DFT results

| formula | case | theory | remark | mean nearest-neighbour distance of zinc [Å] | Zn offset from the regular lattice position [Å] | mean radius R1 of the replaced atom's first coordination shell in the dopant-free host [Å] |
|---|---|---|---|---|---|---|
| InAlP2 (P-4m2) with Zn on 12.5% of the Al sites (1.4×10²¹ cm⁻³) | ordered alloy, periodic array of neutral dopants, at the undoped r2SCAN lattice, site symmetry -42m | r2SCAN | not checked against measurements | 2.392 | 0.00 | 2.389 |